First-principles data

Crystal & Symmetry & Case & Functional & Result \\
\hline
Ag24Mg7TiF48 & P-1 & - & r2SCAN meta-GGA & ρ$_{calc}$ 5.81 g/cc; formation energy with respect to competing phases 31 meV/atom; crystal binding energy relative to isolated atoms 3.64 eV atom⁻¹; N(E$_{F}$) 0.33 per eV per atom \\
Pd$_{4}$ZnIn$_{3}$ intermetallic & P4/mmm & - & r2SCAN meta-GGA & ρ$_{calc}$ 10.47 g/cc; formation energy with respect to competing phases 22 meV/atom; crystal binding energy relative to isolated atoms 3.69 eV atom⁻¹; N(E$_{F}$) 0.33 per eV per atom \\
NbO(AsO$_{4}$) & P4/n & - & r2SCAN meta-GGA & ρ$_{calc}$ 4.67 g/cc; formation energy with respect to competing phases -49 meV/atom; crystal binding energy relative to isolated atoms 5.47 eV atom⁻¹ \\
G-phase Hf$_{6}$Co$_{16}$Ge$_{7}$ & - & - & r²SCAN+rVV10 & ρ$_{calc}$ 11.13 g/cc; formation energy with respect to competing phases 18 meV/atom; crystal binding energy relative to isolated atoms 5.53 eV atom⁻¹; N(E$_{F}$) 0.37 per eV per atom \\
LiZnCl3 & P-1 & no spin & r²SCAN+rVV10 & ρ$_{calc}$ 2.66 g/cc; crystal binding energy relative to isolated atoms 3.12 eV atom⁻¹ \\
Ti$_{8}$In$_{8}$ON$_{3}$ & R$\bar{3}$m & - & r2SCAN meta-GGA & ρ$_{calc}$ 6.88 g/cc; crystal binding energy relative to isolated atoms 4.68 eV atom⁻¹; N(E$_{F}$) 0.439 per eV per atom \\
Ce$_{2}$Mn$_{3}$Cu$_{9}$As$_{7}$ (cerium manganese copper arsenide) & P$\bar{6}$ & - & r2SCAN meta-GGA & ρ$_{calc}$ 7.55 g/cc; formation energy with respect to competing phases 26 meV/atom; crystal binding energy relative to isolated atoms 3.93 eV atom⁻¹; N(E$_{F}$) 0.06 per eV per atom \\
ScMn$_{6}$Sn$_{4}$Ge$_{2}$ (scandium manganese tin germanide) & P6/mmm & - & r2SCAN meta-GGA & ρ$_{calc}$ 7.29 g/cc; formation energy with respect to competing phases 13 meV/atom; crystal binding energy relative to isolated atoms 3.60 eV atom⁻¹; N(E$_{F}$) 0.56 per eV per atom \\
ScZrP2 & R-3m & - & r2SCAN meta-GGA & ρ$_{calc}$ 4.43 g/cc; formation energy with respect to competing phases 7 meV/atom; crystal binding energy relative to isolated atoms 5.75 eV atom⁻¹; N(E$_{F}$) 0.38 per eV per atom \\
AgZnGaTe$_{3}$ (silver zinc gallium telluride) & C222 & - & r²SCAN+rVV10 & ρ$_{calc}$ 5.88 g/cc; formation energy with respect to competing phases 22 meV/atom; crystal binding energy relative to isolated atoms 2.92 eV atom⁻¹ \\
BiRuSe & P21/c & - & r²SCAN+rVV10 & ρ$_{calc}$ 10.28 g/cc; formation energy with respect to competing phases -43 meV/atom; crystal binding energy relative to isolated atoms 4.30 eV atom⁻¹ \\
Sc4NiTe & Pnma & - & r2SCAN meta-GGA & ρ$_{calc}$ 4.81 g/cc; formation energy with respect to competing phases 13 meV/atom; crystal binding energy relative to isolated atoms 4.47 eV atom⁻¹; N(E$_{F}$) 0.89 per eV per atom \\